Calculated properties

Within HSE06 hybrid DFT, Mg4Ag2Au4InPb (#10) is found to have a density of states within about 0.4 eV of the Fermi level of 0.244 states/eV per atom.